Calculated properties

amorphous Ga2O3, O vacancy with one H 3.0 Å away (charge 0; as H on metal; the missing O was bonded to 3 Ga; the metals nearest to the vacant site are Ga at 1.2 Å, Ga at 1.8 Å, Ga at 2.5 Å, Ga at 3.1 Å and Ga at 3.2 Å); HSE06 hybrid DFT (remark: not checked against measurements; a learned potential made the glass); energy above the average of the two neighbouring charge states (positive values indicate a form that is never stable) 0.51 eV
amorphous Ga-Zn oxide (Ga:Zn = 1:5), interstitial H (charge 0; as H on metal; nearest metals Zn at 1.7 Å, Zn at 1.7 Å, Ga at 2.9 Å, Zn at 3.0 Å and Zn at 3.1 Å); HSE06 hybrid DFT (remark: not checked against measurements; a learned potential made the glass; the structure isn't a minimum in HSE06); formation energy of this charge state above the mean of its two neighbours, positive if never stable, hydride only at -1 2.26 eV